Simulation summary

Calculations on rhombohedral RbTmS₂(0001)/rhombohedral Al₂O₃(0001) with r2SCAN+rVV10 yield a W_sep of 0.487 J/m2, a d_min (film–substrate) of 2.53 Å and an interface dipole Δ of -2.67 eV.